Calculated properties

At the BEEF-vdW level, Cu$_{4}$As (I4/m, tetragonal) shows a density of electronic states g(E) within roughly 0.2 eV on either side of the Fermi level of 0.290 states/eV per atom. At the DFT-PBEsol level, ordered Ta$_{0.5}$Nb$_{0.5}$C (R3m, rhombohedral) shows a density of electronic states g(E) within roughly 0.4 eV on either side of the Fermi level of 0.139 states/eV per atom. According to DFT-HSE06, IrZr$_{3}$ (Pm$\bar{3}$n, cubic) has a calculated band gap of 0.00 eV. In experiments on IrZr3 (I-42m), the band gap is 0 eV (a metal, no gap). At the TM level, BiSnIn (P3m1, trigonal) (remark: doubtful: it includes the strain energy of another functional's geometry) shows a heat of formation of 0.00 eV atom⁻¹. At the DFT-r2SCAN level, the neutral Ca$_\text{Pd}$ defect (site 1 of 3) in Ga$_{3}$Pd$_{4}$Ca$_{2}$Sb (P$\bar{4}$m2, tetragonal) (30-atom cell, from the pure elements) shows an energy of formation of 1.97 eV. At the optB88-vdW level, Zn substituting for Ni in NiAl3 (Pmmm) (1 in 8) shows a density of electronic states g(E) within roughly 0.4 eV on either side of the Fermi level of 0.382 states/eV per atom. According to DFT-PBEsol, the (110) surface of Y5Pd4Ga (P4/mmm) (4.9 Å film) has a density of electronic states g(E) within roughly 0.2 eV on either side of the Fermi level of 0.736 states/eV per atom. According to DFT-HSE06, the (001) surface plane of ZrCuF$_{6}$ (C2/m, monoclinic) (12.4 Å film) has an ionisation energy of 10.29 eV. At the DFT-r2SCAN level, the neutral Au$_\text{In}$ defect in InAu$_{6}$Hf (C2/m, monoclinic) (32-atom cell, from the pure elements) shows an energy of formation of 0.60 eV. At the DFT-PBEsol level, Ni$_{2}$As (Fm$\bar{3}$m, cubic) (remark: without LO-TO splitting) shows a maximum zone-center phonon frequency (no LO-TO splitting) of 270 1/cm. At the DFT-r2SCAN level, VCr2 (Cmcm) shows a lattice parameter a of 2.866 angstrom, a lattice constant b of 12.23 angstrom, a c lattice constant of 4.041 angstrom, a calculated density of 7.262 g cm⁻³, a mean NN distance of 2.437 angstrom and a minimum interatomic distance of 2.416 angstrom. According to PET-OMAD-S (machine-learned potential), the Ga$_\text{Si}$ defect (next to 4 Mo, 2 Si and 4 Ti) in Mo$_{2}$Ti$_{4}$Si$_{5}$ (C2/c, monoclinic) (1 in 20) has a substitution energy E$_{sub}$ of 0.81 eV. According to DFT-r2SCAN, the (010) surface plane of Sn$_{2}$Si$_{5}$C (Cm, monoclinic) (9.6 Å film) has a density of electronic states g(E) within roughly 0.2 eV on either side of the Fermi level of 0.211 states/eV per atom. According to SG4, the (100) surface plane of Ru$_{2}$LaSiAs (I4mm, tetragonal) (12.6 Å film) has a work function Φ of 3.93 eV. According to DFT-r2SCAN, ordered In$_{4.5}$Ga$_{0.5}$Sn (Pmmm, orthorhombic) (remark: doubtful: the k-mesh, or the interpolation on it, may be too coarse) has a density of electronic states g(E) within roughly 0.4 eV on either side of the Fermi level of 0.368 states/eV per atom. At the DFT-r2SCAN level, the neutral Hf$_\text{Al}$ defect (site 1 of 2) in Al$_{3}$Zr$_{2}$Hf$_{2}$ (Cmmm, orthorhombic) (28-atom cell) shows a density of electronic states g(E) within roughly 0.4 eV on either side of the Fermi level of 0.665 states/eV per atom. At the SevenNet-0 (machine-learned potential) level, Pt$_{3}$CdMgSi (R3m, rhombohedral) shows a ΔE$_{mix}$ vs. R$\bar{3}$m Mg$_{2}$Pt$_{3}$Si and R$\bar{3}$m Cd$_{2}$Pt$_{3}$Si of -12.95 meV per atom. At the DFT-HSE06 level, Li substituting for Ga in Ca6MgGa (C2/m) (1 in 4) (remark: doubtful) shows a substitution energy E$_{sub}$ of 0.98 eV. At the DFT-HSE06 level, the neutral Na$_\text{i}$ defect in Pb$_{2}$NaCsBr$_{6}$ (R3, rhombohedral) (30-atom cell) (remark: doubtful) shows a M$_{tot}$ per cell of 0.500 μB and a max. atomic spin moment m$_{s}$ of 0.046 μB. According to PBEsol+D3(BJ), the Ga$_\text{Ge}$ defect in SnGe$_{4}$SiN$_{8}$ (F$\bar{4}$3m, cubic) (25% Ga) has a calculated width of the largest electronic gap close to E$_{F}$ of 1.855 eV and a calculated ε(lowest unoccupied) − ε(highest occupied) of 0.000 eV. According to DFT-HSE06, In substituting for Y in AlB2-type YB2 (P6/mmm) (1 in 8) has a density of electronic states g(E) within roughly 0.4 eV on either side of the Fermi level of 0.249 states/eV per atom. According to SevenNet-0 (machine-learned potential), Au$_{3}$Pt$_{5}$Ti (Imm2, orthorhombic) has a G$_{VRH}$ of 30.62 GPa, an E$_{Hill}$ of 87.55 GPa, a Γ-point frequency of the computational cell's topmost phonon branch of 143.4 1/cm, a ΔE$_{mix}$ vs. I4/mmm TiPt$_{8}$ and I4/mmm TiAu$_{8}$ of 20.98 meV per atom, a Poisson's ratio ν$_{H}$ in the Hill approximation of 0.429 and a polycrystalline longitudinal sound velocity of 3.678 km/s. At the DFT-HSE06 level, Pb$_{2}$GeO$_{4}$ (Fddd, orthorhombic) shows an electron effective mass m* of 0.52 m_e. At the DFT-r2SCAN level, Al$_{2}$PdCaSi (Fmm2, orthorhombic) shows an average volume per atom of 18.5 Å³/atom. According to DFT (LDA), the neutral V$_\text{Ge}$ defect (site 4 of 7) in ordered Ge$_{0.875}$Si$_{0.125}$ (Pm, monoclinic) (32-atom cell, Si-rich) (remark: doubtful: it includes the strain energy of another functional's geometry) has an energy of formation of 2.63 eV. At the DFT-HSE06 level, the (100) surface of CsTl2NbTe4 (I-42m) (20.5 Å film) shows an electron affinity of 3.68 eV. According to DFT-HSE06, the S$_\text{As}$ defect in AuSrAs (P6$_{3}$/mmc, hexagonal) (1 in 8) has a calculated ε(lowest unoccupied) − ε(highest occupied) of 0.000 eV. According to DFT-PBEsol, Nb$_{5}$Se$_{4}$ (I4/m, tetragonal) has a density of electronic states g(E) within roughly 0.4 eV on either side of the Fermi level of 0.537 states/eV per atom. According to DFT-r2SCAN, SnCo$_{3}$Nb$_{2}$ (P6$_{3}$/mmc, hexagonal) has an average volume per atom of 14.1 Å³/atom. According to PET-OMat-S+D3(BJ) (machine-learned potential), Al substituting for Zn (site 2 of 4) in CdHg3Zn4S8 (P3m1) (1 in 12) has a substitution energy E$_{sub}$ of -0.15 eV. According to DFT-HSE06, the (010) surface plane of BiLa$_{6}$Se$_{5}$ (C2/m, monoclinic) (19.5 Å film) has a density of electronic states g(E) within roughly 0.2 eV on either side of the Fermi level of 0.407 states/eV per atom. According to DFT-r2SCAN, Ca3Ga5 (P21/m) has a lattice parameter a of 4.428 angstrom, a lattice constant b of 14.94 angstrom and a c lattice constant of 5.792 angstrom.